We ran PBEsol on MgYAuCu in F-43m and found that its bulk modulus B is 87 GPa.

We ran r2SCAN on Mg2Pb2SnS5 in R3m (at 2 GPa) and found that its ΔV/V is -2.842 %.

When Zr4NiRu in I422 is calculated with HSE06, the computed band gap is 0.00 eV.

We ran SevenNet-0 (machine-learned potential) on LaFeGe3 in I4mm (-2.25% equibiaxial strain in (001)) and found that its E_strained − E_unstrained is 7.754 meV atom⁻¹ and its mean in-plane stress σ∥ (positive = tensile) is -2.924 GPa.

We ran HSE06 on Ti2N2O in Cmc2_1 and found that its formation energy from the elements is -1.97 eV/atom.

When Na2HgSiSe4 in I-42m is calculated with PBEsol, the frequency of the lowest Γ-point optical mode (negative values denote imaginary frequencies) is 30.06 cm^-1.

When Ga2Al5P4Sb3 in R3m is calculated with PET-OMat-S (machine-learned potential), the frequency of the lowest Γ-point optical mode (negative values denote imaginary frequencies) is 32.63 cm^-1, the average lattice thermal conductivity at room temperature is 12.88 W/mK, the κL (⊥ c, 300 K) is 15.67 W/mK, the c-axis lattice thermal conductivity at room temperature is 7.310 W/mK and the average lattice thermal conductivity of the isotopically pure crystal at room temperature is 13.01 W/mK.

We ran HSE06 on Cs2KMoBr4F2 in I4/mmm (remark: doubtful: two programs disagree under PBEsol) and found that its maximum spin magnetic moment on a single atom is 1.887 μ_B.